[PET-OMat-S (machine-learned potential)] Sc4NiPt3Cu4Sn4 (P-43m), +3% biaxial strain in the (001) plane: E_strained − E_unstrained = 4.666 meV/atom, mean biaxial stress (tension positive) = 1.639 GPa
[HSE06+BSE] Cd2 Mg2 S2 Se1 Te1 (Pm): median of the energy distribution of optical transitions = 5.083 eV
[r2SCAN] Ga1 N1 V6 (R-3): V/N = 12.6 Å3/atom
[r2SCAN] Ir1 Rh7 (Fm-3m): bulk modulus K = 295 GPa
[PBEsol] Ge2 Ni1 Ru1 Sc1 (I-4m2): V/N = 15.5 Å3/atom
[PBEsol] CrAu8 (I4/mmm): magnetization M = 0.48 μ_B/atom
[WC] Fe5Ge3 (I4/mcm): magnetization M = 1.23 μ_B/atom [experiment: Fe5Ge3 (B8_2, P63/mmc): saturation moment per atom = 1 μB (0 K)]
[PBEsol] Ag1 Cu1 Ga2 Se1 Te3 (Pc): Hill shear modulus = 20.21 GPa, E_Hill = 53.83 GPa, highest zone-center phonon frequency of the computed cell = 235.1 cm⁻¹, E_rel (reference: P1 ordering, 67% unlike pairs) = 26.85 meV/atom, ν_H = 0.332, polycrystalline longitudinal sound velocity = 3.677 km s⁻¹